First-principles data

r2SCAN+rVV10 predicts that the etch step (*Si)(*SiH)SiF2 + H2O(g) → (*Si)SiF2(OH) + *SiH2 (H2O breaking the Si-Si chain bond; once the site has reacted with 1 HF) on Si(110) whose top-layer Si atoms each carry one H (periodic surface cell, 1.25 nm² in area) has a r(Si-O) at the TS, bond formed of 1.83 Å, a r(Si-H) at the TS, bond formed of 1.81 Å, an interatomic O-H distance in the activated complex (bond cleaved by the reaction) of 1.22 Å, a Si–Si distance at the saddle point, bond broken by the reaction of 2.84 Å and a lower limit of the imaginary vibrational frequency at the transition state of 1074 cm-1.

r2SCAN+rVV10 gives the etch step (*O)3SiCl + H2O(g) → (*O)3Si(OH) + HCl(g) (H2O replacing Cl) on OH-terminated SiO₂(101) (α-cristobalite, single silanols, 4.9 OH nm⁻²) (simulation box with 1.63 nm² in-plane area) a Si-O distance at the transition state (a bond that the reaction forms) of 1.77 Å, a Cl-H distance at the transition state (a bond that the reaction forms) of 2.05 Å, an oxygen–hydrogen separation in the transition state for the bond that breaks of 0.99 Å and a silicon–chlorine separation in the transition state for the bond that breaks of 2.52 Å.

r2SCAN+rVV10 predicts that the reaction C3H9Si* + H2O → C3H10OSi + H* at a full inhibitor layer of (diethylamino)trimethylsilane (bound by SiMe3(NEt2) + H* → SiC3H9* + C4H11N; 2.5 per nm²) on a-HfO₂ slab with 6.7 surface OH per nm² (1.19 nm² of surface per supercell) (remark: one patch of a glass that a learned potential made) has a dTS(Si–O) of the bond formed in the reaction of 1.95 Å, a dTS(H–O) of the bond formed in the reaction of 1.03 Å, an O–H separation at the saddle point for the bond that breaks of 1.46 Å, a Si–O separation at the saddle point for the bond that breaks of 1.84 Å and a lower limit of the transition-state imaginary frequency of 144 cm-1.

r2SCAN+rVV10 gives the etch step (*N)2(*NH)Si(OCH3) + H2O(g) → (*N)2Si(OCH3)(OH)···*NH2 (H2O adding across the Si-N back bond (to *NH)) on (0001) surface of β-Si₃N₄ terminated by NH₂ (6.0 nm⁻²) and NH (6.0 nm⁻²) (simulation box with 1.50 nm² in-plane area) a Si-O distance at the transition state (a bond that the reaction forms) of 1.95 Å, a N-H distance at the transition state (a bond that the reaction forms) of 1.27 Å, an oxygen–hydrogen separation in the transition state for the bond that breaks of 1.18 Å and a lower limit of the transition-state imaginary vibrational frequency of 930 cm-1.

r2SCAN+rVV10 predicts that the reaction SiMe2Cl2 → SiMe2Cl* + Cl* (SiMe2Cl2 = dichlorodimethylsilane) on amorphous Al2O3 with 7.2 OH per nm² (1.11 nm² cell) (remark: one patch of a glass that a learned potential made; the slab has a lower form) has a dTS(Si–O) of the bond formed in the reaction of 1.96 Å, a dTS(Cl–Al) of the bond formed in the reaction of 2.54 Å, a Si–Cl separation at the saddle point for the bond that breaks of 2.36 Å and a lower limit of the transition-state imaginary frequency of 68 cm-1.